DFT results

We ran r2SCAN+DMFT at 600 K with J = 0.6 eV and a fixed double counting on MnFe₂ (Fd-3m) (j: 0.6, double counting: fixed, bands: r2scan, kelvin: 600) and found that its relative change in ρ at one-tenth of the assumed scattering rate is 9 %, its DMFT-calculated S²/ρ in the PM phase at 600 K is 1.6 μW/(cm K²) and its κe(600 K) from paramagnetic DMFT is 17.3 W/m·K. We ran r2SCAN+rVV10 on ScSiSe₃ (R-3) and found that its ρ is 4.24 g/cm3, its formation energy with respect to competing phases is -1 meV atom⁻¹ and its E_coh per atom is 4.64 eV/atom. We ran r2SCAN on Ba₂GeAs₂P₂ (I2₁2₁2₁) (temperature: 300) and found that its κL,c(300 K) from DFT (r2SCAN) + phonon BTE is 1.05 W/m·K. We ran r2SCAN on Ti4GeN3 (P63/mmc) and found that its cell volume per atom is 11.1 Å3/atom. When CaLu2O4 (P2/m) is calculated with HSE06, the static dielectric constant ε0 is 16.7. When Ti₂NbSi (Cmcm) is calculated with r2SCAN, the G is 77 GPa and the Young's modulus is 198 GPa. We ran r2SCAN on the (111) surface of BaNiO3 (Pn-3) (no spin) and found that its ionisation energy is 2.93 eV. We ran Boltzmann equation in PET-MAD, on a structure that the potential relaxed and DFT didn't, with Na's mass set to 39.1 on K₂NaLiSi₄ (P2₁/c) (temperature: 300, mass of: Na, mass: 39.1) and found that its direction-averaged lattice thermal conductivity κ_lat at 300 K from the phonon BTE with a machine learning potential and one element's atomic mass altered is 0.72 W/m·K, its phonon thermal conductivity κph in the best heat-conducting direction at 300 K with the mass of one atomic species altered (Boltzmann transport, machine learning interatomic potential) is 0.79 W/m·K, its lattice thermal conductivity along the least conductive direction at 300 K (BTE, machine-learned potential, atomic mass of one element changed) is 0.62 W/m·K, its lattice thermal conductivity anisotropy ratio κ_max/κ_min at 300 K (BTE, machine-learned potential, one element's mass changed) is 1.27, its average isotopically pure lattice thermal conductivity at 300 K (BTE, machine-learning potential, atomic mass of one element changed) is 0.72 W/m·K and its mean frequency-normalised phonon broadening at 300 K from Boltzmann transport using an ML force field with one element's atomic mass artificially changed is 3.50 %. We ran r2SCAN+DMFT at 600 K with a fixed double counting on V₂Co₃Sn₂ (P-4m2) (remark: with mostly assumed scattering) and found that its κe(600 K) from paramagnetic DMFT is 4.4 W/m·K. When CsCu2NbTe4 (C2) (temperature: 300, bands: hse06, carriers: electrons, doping: 19) is calculated with strained cells' levels (r2SCAN, without spin-orbit coupling), the electron deformation potential is 0.5 eV. When platinum(IV) sulfate (C2/m) is calculated with r2SCAN+rVV10, the G is 12 GPa and the Young's modulus is 30 GPa. When the (111) Ta₄CN surface (C2/m) is calculated with r2SCAN, the E_vac − EF is 4.04 eV. We ran r2SCAN on Y₄Zr₃O₁₂ (P-1) and found that its G is 81 GPa and its Young's modulus is 210 GPa. We ran r2SCAN+U, harmonic on TlCuO (I-4m2) and found that its lowest optical phonon frequency at Γ from r2SCAN+U (negative if imaginary) is 9 1/cm, its max. phonon frequency at q = 0 (r2SCAN+U, without NAC) is 553 1/cm, its r2SCAN+U frequency of the lowest cell-doubling zone-boundary phonon (imaginary modes listed as negative) is -6 1/cm and its maximum phonon frequency (r2SCAN+U) is 575 1/cm. When Ti8NbGa2SbH3 (P4/mmm) is calculated with PBEsol, the G is 45 GPa and the Young's modulus is 122 GPa. We ran r2SCAN on CoNiBe₂ (Fm-3m) and found that its incompressibility is 209 GPa. We ran r2SCAN on Li2Ti2CoIrSi2 (I-42d) and found that its incompressibility is 173 GPa. When MgGa₁₂N₂ (R-3m) (non-spin-polarized) is calculated with r2SCAN, the formation energy from the elements is -0.13 eV/atom. When CaRe₄B₄ (P4₂/n) is calculated with r2SCAN, the cell volume per atom is 12.8 Å3/atom. We ran HSE06+D3 on Rb2HfO3 (Cmcm) and found that its net spin moment is 0.00 Bohr magnetons per atom. When CuIn₅Se₈ (P-42m) is calculated with r2SCAN+rVV10, the incompressibility is 37 GPa. When V₃OsN (Pm-3m) is calculated with r2SCAN, the incompressibility is 275 GPa. When GaAlSnO₅ (Cm) is calculated with HSE06, the calculated VBM–CBM gap is 4.30 eV. We ran HSE06 on Se₅S (C2) and found that its calculated VBM–CBM gap is 1.80 eV. When barium digermanide (Pnma) is calculated with r2SCAN+rVV10, the net spin moment is 0.00 Bohr magnetons per atom. When Mg3W3Si4O10S6F2 (P-1) is calculated with r2SCAN+rVV10, the cell volume per atom is 13.8 Å3/atom. When molybdenum(VI) oxide (Pbcm) is calculated with r2SCAN+U, the G is 45 GPa and the Young's modulus is 92 GPa. We ran r2SCAN+rVV10 on AgAuGa2Te4 (I-4) and found that its incompressibility is 53 GPa. We ran r2SCAN on Li₃Zr₃TiNi₄In₃Pb (Cm) (temperature: 300) and found that its lattice contribution to the thermal conductivity at 300 K, maximized over direction (Boltzmann equation, r2SCAN functional) is 5.23 W/m·K, its mean κ_lat at 300 K with no phonon–isotope scattering (r2SCAN phonon BTE) is 4.91 W/m·K, its 4-phonon to total scattering rate ratio for heat-carrying modes (phonon BTE, r2SCAN, 300 K) is 3.8 %, its MFP below which phonons contribute 50% of κ_lat at 300 K (r²SCAN, BTE) is 65.9 nm, its r2SCAN-BTE κl ∥ a at 300 K is 4.70 W/m·K and its component of the lattice thermal conductivity tensor along b at 300 K (DFT-r2SCAN, BTE) is 5.23 W/m·K. When tellurium dioxide (P2₁2₁2₁) is calculated with r2SCAN+D4, the incompressibility is 32 GPa. When TeO2 (tetragonal, P41212) is measured, the bulk modulus is 44.92 GPa (293 K, adiabatic, Hill average from single-crystal constants, ultrasonic pulse). We ran derived from displacements and Berry phases for the dielectric response (r2SCAN+U+rVV10) on Cu2SiF8 (C2/m) and found that its wavenumber of the lowest infrared-active vibration is 114 1/cm. We ran r2SCAN+rVV10 on Ga₈Te₇Se₅ (P1) and found that its G is 20 GPa and its Young's modulus is 50 GPa.